Computed values

* In-Ga-Zn oxide (amorphous, 5:1:6 metal atomic ratio), In atom (neighbours O at 2.06, 2.11, 2.14, 2.15 and 2.19 Å; nearest metal Zn at 3.12 Å), no defects, quench #5: LAK ΔSCF on r2SCAN geometries (remark: not checked against measurements; a learned potential made the glass) In 3d core-level binding energy shift relative to the In average in the defect-free film -0.16 eV
* amorphous In-Zn mixed oxide with a molar In-to-Zn ratio of 1:1, In atom (with a share of the trapped electrons; neighbours O at 2.08, 2.11 and 2.28 Å; nearest metal In at 2.82 Å; 3.17 Å from the defect) at interstitial H (charge -1; as a hydroxyl; nearest metals In at 2.6 Å, In at 2.7 Å, In at 3.2 Å, In at 3.2 Å and In at 3.4 Å): HSE06 ΔSCF on r2SCAN geometries (remark: not checked against measurements; a learned potential made the glass; it may ionize in a larger cell; metals trap two of the electrons, and in HSE06 such forms are almost never as stable as charge +1; without the cell's charged background, about 0.2 eV higher per unit of positive charge) In 3d core-level binding energy shift relative to the In average in the defect-free film -0.36 eV
* amorphous In-Zn oxide (In:Zn = 2:1), In atom (neighbours O at 2.07, 2.16, 2.18, 2.20, 2.27 and 2.45 Å; nearest metal In at 3.12 Å), defect-free, quenched sample 3: HSE06 ΔSCF on r2SCAN geometries (remark: not checked against measurements; a learned potential made the glass) In 3d core-level binding energy shift relative to the In average in the defect-free film -0.34 eV
* amorphous In-Ga-Zn oxide (In:Ga:Zn = 2:3:1), In atom (neighbours O at 2.11, 2.18, 2.18 and 2.20 Å; H at 1.79 Å; nearest metal Ga at 2.82 Å; 1.79 Å from the defect) at interstitial H (charge -1; as H on metal; nearest metals In at 1.8 Å, In at 2.1 Å, Ga at 2.7 Å, Ga at 2.8 Å and In at 3.2 Å): r2SCAN ΔSCF (remark: not checked against measurements; a learned potential made the glass; the structure isn't a minimum in HSE06; usually not the lowest form at this charge; includes a lasting rearrangement of the glass; without the cell's charged background, about 0.2 eV higher per unit of positive charge) In 3d core-level binding energy shift relative to the In average in the defect-free film 0.33 eV
* amorphous In-Ga-Zn oxide (In:Ga:Zn = 2:1:3), In atom (with a share of the trapped electrons; neighbours O at 2.08, 2.30, 2.30, 2.37 and 2.51 Å; nearest metal In at 2.72 Å; 4.16 Å from the defect) at interstitial H (charge -1; as a hydroxyl; nearest metals Ga at 2.3 Å, Zn at 2.6 Å, Ga at 2.6 Å, In at 2.8 Å and In at 2.8 Å): LAK ΔSCF on r2SCAN geometries (remark: not checked against measurements; a learned potential made the glass; metals trap two of the electrons, and in HSE06 such forms are almost never as stable as charge +1; includes a lasting rearrangement of the glass; without the cell's charged background, about 0.2 eV higher per unit of positive charge) In 3d core-level binding energy shift relative to the In average in the defect-free film -0.30 eV
* In-Ga-Zn oxide (amorphous, 3:1:1 metal atomic ratio), In atom (neighbours O at 2.08, 2.15, 2.16, 2.23 and 2.30 Å; H at 1.97 Å; nearest metal Ga at 3.06 Å; 1.97 Å from the defect) at an O vacancy holding one H (charge +1; as H on metal; the missing O was bonded to 3 In; nearest metals In at 2.0 Å, In at 2.1 Å, In at 2.3 Å, Zn at 2.8 Å and Ga at 3.3 Å): LAK ΔSCF on r2SCAN geometries (remark: not checked against measurements; a learned potential made the glass; includes a lasting rearrangement of the glass; without the cell's charged background, about 0.2 eV higher per unit of positive charge) In 3d core-level binding energy shift relative to the In average in the defect-free film -0.04 eV
* In-Ga-Zn oxide (amorphous, 3:2:1 metal atomic ratio), In atom (neighbours O at 2.16, 2.20, 2.23, 2.27 and 2.29 Å; H at 1.84 Å; nearest metal Ga at 3.13 Å; 1.84 Å from the defect) at interstitial H (charge -1; as H on metal; nearest metals In at 1.8 Å, In at 1.9 Å, Ga at 2.9 Å, Ga at 3.0 Å and Ga at 3.1 Å): LAK ΔSCF on r2SCAN geometries (remark: not checked against measurements; a learned potential made the glass; usually not the lowest form at this charge; includes a lasting rearrangement of the glass; without the cell's charged background, about 0.2 eV higher per unit of positive charge) In 3d core-level binding energy shift relative to the In average in the defect-free film 0.27 eV
* In-Ga-Zn oxide (amorphous, 4:1:1 metal atomic ratio), In atom (neighbours O at 2.13, 2.16, 2.20, 2.25 and 2.28 Å; H at 1.78 Å; nearest metal In at 3.21 Å; 1.78 Å from the defect) at an O vacancy holding two H (charge 0; as two H on metals; the missing O was bonded to 3 In; nearest metals In at 2.1 Å, In at 2.2 Å, In at 2.2 Å, In at 3.0 Å and In at 3.4 Å): HSE06 ΔSCF on r2SCAN geometries (remark: not checked against measurements; a learned potential made the glass) In 3d core-level binding energy shift relative to the In average in the defect-free film -0.13 eV
* a-In<sub>2</sub>O<sub>3</sub>, In atom (with a share of the trapped electrons; neighbours O at 2.20, 2.22, 2.30, 2.41 and 2.42 Å; nearest metal In at 2.84 Å; 1.85 Å from the defect) at an O vacancy with one H 2.1 Å away (charge -1; as H on metal; the missing O was bonded to 3 In; the metals nearest to the vacant site are In at 1.6 Å, In at 1.8 Å, In at 2.1 Å, In at 3.6 Å and In at 3.8 Å): r2SCAN ΔSCF (remark: not checked against measurements; a learned potential made the glass; it may ionize in a larger cell; metals trap two of the electrons, and in HSE06 such forms are almost never as stable as charge +1; without the cell's charged background, about 0.2 eV higher per unit of positive charge) In 3d core-level binding energy shift relative to the In average in the defect-free film -0.32 eV
* amorphous In-Ga oxide (In:Ga = 3:1), metal with a share of the trapped electrons at interstitial H (charge -1; with two electrons trapped on metals): HSE06 ΔSCF on r2SCAN geometries (remark: not checked against measurements; a learned potential made the glass; without the cell's charged background, about 0.2 eV higher per unit of positive charge; most sites may ionize in a larger cell; some sites aren't minima in HSE06; most sites include a lasting rearrangement of the glass; most sites are probably less stable than at charge +1) In 3d BE shift vs. the defect-free film's In mean (average of 48 In sites) -0.48 eV, In 3d BE shift vs. the defect-free film's In mean (lowest of 48 In sites) -1.05 eV, In 3d BE shift vs. the defect-free film's In mean (highest of 48 sites occupied by In) 0.11 eV, mean In 3d core-level binding-energy shift over the 11 sites bonded to 3 O (relative to the In mean in the defect-free film) -0.35 eV, mean In 3d core-level binding-energy shift over the 24 sites bonded to 4 O (relative to the In mean in the defect-free film) -0.46 eV, mean In 3d core-level binding-energy shift over the 13 sites bonded to 5 O (relative to the In mean in the defect-free film) -0.62 eV
* amorphous In-Ga-Zn oxide (In:Ga:Zn = 2:1:1), In atom (with a share of the trapped electrons; neighbours O at 2.17, 2.21, 2.25 and 2.44 Å; nearest metal Ga at 3.18 Å; 4.09 Å from the defect) at interstitial H (charge -1; as a hydroxyl; nearest metals Ga at 2.2 Å, Zn at 2.3 Å, In at 2.4 Å, In at 3.0 Å and In at 3.0 Å): HSE06 ΔSCF on r2SCAN geometries (remark: not checked against measurements; a learned potential made the glass; it may ionize in a larger cell; metals trap two of the electrons, and in HSE06 such forms are almost never as stable as charge +1; without the cell's charged background, about 0.2 eV higher per unit of positive charge) In 3d core-level binding energy shift relative to the In average in the defect-free film -1.11 eV
* InGaZnO<sub>4</sub> quenched into the amorphous state at 3 K ps⁻¹, In atom (neighbours O at 2.14, 2.18, 2.19, 2.41 and 2.43 Å; H at 1.78 Å; nearest metal Ga at 3.20 Å; 1.78 Å from the defect) at an O vacancy holding one H (charge -1; as H on metal; the missing O was bonded to 1 In, 1 Ga and 1 Zn; nearest metals Zn at 1.7 Å, In at 2.0 Å, Ga at 2.6 Å, Ga at 3.4 Å and Ga at 3.6 Å): LAK ΔSCF on r2SCAN geometries (remark: not checked against measurements; a learned potential made the glass; metals trap two of the electrons, and in HSE06 such forms are almost never as stable as charge +1; without the cell's charged background, about 0.2 eV higher per unit of positive charge) In 3d core-level binding energy shift relative to the In average in the defect-free film 0.24 eV
* In-Ga-Zn oxide (amorphous, 3:1:2 metal atomic ratio), In atom (neighbours O at 2.10, 2.20, 2.23, 2.24 and 2.25 Å; H at 1.96 Å; nearest metal Zn at 3.08 Å; 1.96 Å from the defect) at an O vacancy with one H 4.4 Å away (charge -1; as H on metal; the missing O was bonded to 3 In; the metals nearest to the vacant site are In at 1.5 Å, In at 2.2 Å, Ga at 2.5 Å, In at 2.7 Å and In at 3.5 Å): r2SCAN ΔSCF (remark: not checked against measurements; a learned potential made the glass; it may ionize in a larger cell; metals trap two of the electrons, and in HSE06 such forms are almost never as stable as charge +1; includes a lasting rearrangement of the glass; without the cell's charged background, about 0.2 eV higher per unit of positive charge) In 3d core-level binding energy shift relative to the In average in the defect-free film -0.08 eV
* amorphous In-Ga oxide (In:Ga = 1:1), In atom (neighbours O at 2.09, 2.14, 2.19, 2.26, 2.34 and 2.52 Å; nearest metal In at 3.13 Å; 2.22 Å from the defect) at an O vacancy (charge +2; the missing O was bonded to 4 In; nearest metals In at 2.1 Å, In at 2.2 Å, In at 2.2 Å, In at 2.2 Å and Ga at 3.4 Å): LAK ΔSCF on r2SCAN geometries (remark: not checked against measurements; a learned potential made the glass; without the cell's charged background, about 0.2 eV higher per unit of positive charge) In 3d core-level binding energy shift relative to the In average in the defect-free film 0.47 eV